Q: What does HSE06 with spin–orbit coupling give for the interface of In$_{0.25}$Ga$_{0.75}$As$_{0.25}$Sb$_{0.75}$ with Al$_{0.0625}$Ga$_{0.9375}$As$_{0.0625}$Sb$_{0.9375}$, coherently strained to (001)-oriented GaSb?
A: The electron barrier from the first layer into the second is 0.259 eV, the hole barrier from the first layer into the second is -0.0187 eV, the computed first layer's gap is 0.323 eV and the computed second layer's gap is 0.563 eV.

Task: estimate the r2SCAN with HSE06 band edges result for ScSi on InAlAs2(001) (remark: this method failed a lab check: a barrier's change between two contacts on one III–V crystal; this method failed a lab check: a barrier's change between two nitrides or other such compounds on Si or Ge).
Answer: electron barrier 0.275 eV and hole barrier 1.08 eV

Q: What does r2SCAN+rVV10 with HSE06 band edges give for hexagonal WSe$_{2}$(0001) on tetragonal PrSF(001) (remark: 4f levels left out)?
A: The valence offset (film less substrate) is 1.75 eV and the conduction offset (film less substrate) is 1.09 eV.

Task: estimate the r2SCAN+rVV10 result for tetragonal Mg$_{2}$NF(001) deposited on cubic Ge(100), fit 4.
Answer: work of separation 0.932 J/m², shortest distance across 1.96 Å and interface dipole -2.14 eV

Task: estimate the r2SCAN+rVV10 result for Fm-3m TiN(100) on Fm-3m HoS(100).
Answer: work of separation 0.995 J/m², shortest distance across 2.53 Å and contact potential 0.531 eV

Q: What does r2SCAN+rVV10 with HSE06 band edges give for the SrO-ended SrTiO$_{3}$(001)–Pt(001) interface?
A: The electron barrier is 1.33 eV.

Q: What does r2SCAN+rVV10 give for cubic Au(100) deposited on triclinic In$_{4}$Sn$_{3}$O$_{12}$(001)?
A: The shortest distance across is 2.23 Å and the interface dipole is -0.513 eV.

Task: estimate the r2SCAN+rVV10 result for Pm-3m TbHg(111) on R-3m Sr3P2O8(0001) (remark: this method failed a lab check: work of separation).
Answer: work of separation 1.25 J/m²

Q: What does r2SCAN with HSE06 band edges give for a Cu$_{3}$Hf electrode on a-SiO$_{2}$ (remark: a learned potential made the glass; doubtful)?
A: The hole barrier is 5.30 eV.

Task: estimate the r2SCAN+rVV10 result for hexagonal TaB$_{2}$(10$\bar{1}$1) deposited on hexagonal NbB$_{2}$(10$\bar{1}$1).
Answer: work of separation 4.06 J/m², shortest distance across 1.78 Å and contact potential 0.105 eV

Task: estimate the r2SCAN+rVV10 result for hexagonal LaZn$_{5}$(10$\bar{1}$0) deposited on monoclinic Al$_{2}$O$_{3}$(100).
Answer: shortest distance across 2.57 Å and interface dipole 0.150 eV

Q: What does r2SCAN+rVV10 give for the Y$_{2}$SiO$_{5}$(001)–Mo(110) interface (remark: this method failed a lab check: a work of adhesion's change between two substrates)?
A: The work of separation is 1.42 J/m², the work of adhesion (at most twice the metal's surface energy) is 1.42 J/m² and the contact angle is 125 degrees.